Calculated properties

At the r2SCAN level, monoclinic Ba<sub>4</sub>P<sub>2</sub>FBr (P2/m) shows a mean bond length between the F site and its 6 nearest neighbours of 3.283 angstrom.